Calculated properties

PdInNiSn2 [P3m1], at the lattice parameters of PdAuNiSn2
functional: SevenNet-0 (machine-learned potential)
remark: without LO-TO splitting
highest-frequency Γ mode without LO–TO splitting: 178 cm-1

CMo2 [P-3m1]
functional: OFR2
average DOS within approximately ±0.4 eV of the Fermi level: 0.536 states/eV per atom